With ωB97M-V/SMD//B3LYP-D4 with no outer waters, we obtain for aqueous [TiCl(OH)4]²⁻ (trigonal bipyramidal, doublet) an intrinsic atomic orbital (IAO) charge of the Ti atom of 1.27 e, an intrinsic atomic orbital (IAO) partial charge of the Cl ligand of -0.76 e, an average IAO charge per hydroxide ligand of -0.63 e, a maximum hydrogen IAO charge of 0.368 e and an electron spin population at the titanium centre of 0.97.
Calculations on [Ti(C2H4NO2)(OH)(H2O)3]²⁺(aq) (distorted octahedral, singlet, ligand bound by 1 O on N and 1 carbonyl O, protonated at amide N; ligand, in any protonation state: acetohydroxamate) with ωB97M-V/SMD//B3LYP-D4 with no outer waters yield an intrinsic atomic orbital (IAO) charge of the Ti atom of 1.52 e, an intrinsic atomic orbital charge on the acetohydroxamate ligand of -0.10 e, a mean net charge per inner-sphere water molecule in the intrinsic atomic orbital basis of 0.25 e, a hydroxo ligand charge q(OH) from IAO population analysis of -0.17 e and a maximum hydrogen IAO charge of 0.459 e.